Formula, Case, Theory, Remark, net areal density of Mo atoms added per cycle at 400 °C [atoms/nm²]
Cp2MoH2/O2/H2 thermal ALD process for Mo on Mo(110), "doses: 10 Pa for 2 s then 100 Pa for 10 s then 100 Pa for 10 s, with 5 s purges", a mean-field microkinetic model on rev-vdW-DF2 (worse than guessing on published processes), "this model missed its lab check; the model has no sink for the precursor's carbon, so any that stays limits growth; saturation is unsure, as dense layers rebuild the surface; self-limited growth", 1.5